formula & space group & measured & functional & result \\
\hline
CaPbF$_6$ (calcium hexafluoroplumbate) & No. 225 & - & r2SCAN shifted to the HSE06 gap & refractive index at long wavelengths 1.40; electronic permittivity 1.96; refractive index at 589 nm 1.41; Abbe number 53; onset of direct absorption at 1 per μm 6.50 eV; calculated onset above band gap 0.51 eV \\
La3 N4 Sm1 & No. 13 & - & r2SCAN shifted to the HSE06 gap & refractive index at long wavelengths 3.22; electronic permittivity 10.4; refractive index at 589 nm 2.69; birefringence at long wavelengths 0.033; birefringence at 589 nm 0.062; onset of direct absorption at 1 per μm 0.88 eV \\
delta-europium disilicate & No. 62 & - & r2SCAN shifted to the HSE06 gap & refractive index at long wavelengths 1.76; electronic permittivity 3.10; refractive index at 589 nm 1.80; birefringence at long wavelengths 0.026; birefringence at 589 nm 0.032; Abbe number 22 \\
CoAl2O4 & P3m1 & CoAl2O4 (spinel, Fd-3m): refractive index 1.74 (at 589 nm) & r2SCAN+U shifted to the HSE06 gap & refractive index at long wavelengths 1.77; electronic permittivity 3.14; refractive index at 589 nm 1.79; birefringence at long wavelengths 0.002; birefringence at 589 nm 0.002; Abbe number 57 \\
Zr2Sb2S7 & Imm2 & - & r2SCAN+rVV10 shifted to the HSE06 gap & refractive index at long wavelengths 2.93; electronic permittivity 8.59; refractive index at 589 nm 3.45; birefringence at long wavelengths 0.529; birefringence at 589 nm 0.934; onset of direct absorption at 1 per μm 1.69 eV \\
Ag3SbCl8 & C222 & - & r2SCAN+rVV10 shifted to the HSE06 gap & refractive index at long wavelengths 1.99; electronic permittivity 3.96; refractive index at 589 nm 1.86; birefringence at long wavelengths 0.056; birefringence at 589 nm 0.412; onset of direct absorption at 1 per μm 1.47 eV \\
C13H11ClN2OPt & P-1 & - & r2SCAN+rVV10 shifted to the HSE06 gap & refractive index at long wavelengths 2.12; electronic permittivity 4.50; refractive index at 589 nm 2.62; birefringence at long wavelengths 0.776; birefringence at 589 nm 1.895; onset of direct absorption at 1 per μm 1.79 eV \\
Br6 O10 Pb13 & No. 15 & - & r2SCAN shifted to the HSE06 gap & refractive index at long wavelengths 2.24; electronic permittivity 5.00; refractive index at 589 nm 2.35; birefringence at long wavelengths 0.045; birefringence at 589 nm 0.046; Abbe number 14 \\
K2MgRuH6 & P-3m1 & - & r2SCAN shifted to the HSE06 gap & refractive index at long wavelengths 1.77; electronic permittivity 3.12; refractive index at 589 nm 1.81; birefringence at long wavelengths 0.132; birefringence at 589 nm 0.154; Abbe number 25 \\
C$_8$H$_{20}$BiCuI$_5$N & No. 2 & - & r2SCAN+rVV10 shifted to the HSE06 gap & refractive index at long wavelengths 2.02; electronic permittivity 4.09; refractive index at 589 nm 2.13; birefringence at long wavelengths 0.069; birefringence at 589 nm 0.106; Abbe number 12 \\
BaCrOsO6 & P312 & - & r2SCAN shifted to the HSE06 gap & refractive index at long wavelengths 2.96; electronic permittivity 8.75; birefringence at long wavelengths 1.028; birefringence at 589 nm 1.738; onset of direct absorption at 1 per μm 1.31 eV; calculated onset above band gap 0.29 eV \\
Mg1 S2 Zn1 & No. 122 & - & r2SCAN shifted to the HSE06 gap & refractive index at long wavelengths 2.12; electronic permittivity 4.49; refractive index at 589 nm 2.19; birefringence at long wavelengths 0.007; birefringence at 589 nm 0.008; Abbe number 22 \\